DFT-LDA gives MgZnSi2As4 in I-4 a mean electron mass of 0.09 m_e.
r²SCAN gives SnGe2O6 in C2 (+2.4% (001) biaxial strain, out-of-plane dimension fixed) a mean electron mass of 0.41 m_e.
GGA-PBE predicts that β-Li3PO4 in Pmn21 has a mean electron mass of 0.61 m_e.
r²SCAN predicts that Ba2LaSbO6 in R-3 (-1% biaxial strain parallel to (0001)) (remark: doubtful) has a mean electron mass of 0.67 m_e.
GGA-PBE gives ScTaO4 in P-4m2 (remark: doubtful) a mean electron mass of 0.69 m_e.
DFT-LDA predicts that ordered In0.25Al0.75P0.5As0.5 in Pm has a mean electron mass of 0.33 m_e.
r²SCAN predicts that BaPbZr2O6 in Pmm2 has a mean electron mass of 0.72 m_e.
PBE+D3(BJ) gives ordered AlP0.4As0.6 in R3m (+1% (0001) biaxial strain, out-of-plane dimension fixed) a mean electron mass of 0.35 m_e.
TPSS predicts that zinc blende AlN has a mean electron mass of 0.36 m_e.
GGA-PBEsol predicts that perovskite KZnF3 in Pm-3m (-2% strain applied along the [001] axis) has a mean electron mass of 0.44 m_e.
GGA-PBE gives PbZrO3 in Pm-3m (in the unit cell of PbTiO3) a mean electron mass of 0.26 m_e.
GGA-PBE gives Ca2In2O5 in Ima2 a mean electron mass of 0.33 m_e.
GGA-PBE predicts that W2MoO9 in Cmmm (remark: doubtful: the gap is so narrow that the bands may be inverted) has a mean electron mass of 0.23 m_e.
PBE+D3(BJ) predicts that ordered In0.125Ga0.875Se0.875S0.125 in P3m1 (under +2.25% shear between [1-100] and [0001]) has a mean electron mass of 0.12 m_e.
WC gives a two-dimensional structure of HfO2 a mean electron mass of 1.43 m_e.
PBE+D3(BJ) gives SrSnS3 in Pnma (+4.5% uniaxial strain along [100]) a mean electron mass of 0.55 m_e.
DFT-LDA gives h-BN in P63/mmc a mean electron mass of 0.51 m_e.
r2SCAN+rVV10 predicts that Au4NBr in P-43m has a mean electron mass of 0.47 m_e.
GGA-PBE gives TiSiN2O in Cm a mean electron mass of 1.85 m_e.
GGA-PBE predicts that ZrSn3S8 in R-3m (+1.5% biaxial strain parallel to (0001)) has a mean electron mass of 0.17 m_e.
GGA-PBEsol gives ordered Ge2.5Si0.5N4 in I-4 (-1% biaxial strain parallel to (001)) a mean electron mass of 0.26 m_e.
GGA-PBEsol gives ordered Mg0.25Cd0.25Zn0.5O in Amm2 (+1.6% strain applied along the [010] axis) a mean electron mass of 0.17 m_e.
GGA-PBE gives ordered Mg0.5Cd0.25Zn0.25O in Cm a mean electron mass of 0.24 m_e.
r²SCAN gives GeSi11 in Cm (remark: doubtful) a mean electron mass of 0.27 m_e.